Simulation summary

We ran r2SCAN+rVV10 on amorphous Si0.75Ca0.25O0.683N0.711 (remark: a learned potential made the glass) and found that its average Born dynamical charge of calcium is 2.42 e, its average Born dynamical charge of nitrogen is -2.26 e, its average Born dynamical charge of oxygen is -1.94 e and its average Born dynamical charge of silicon is 3.09 e.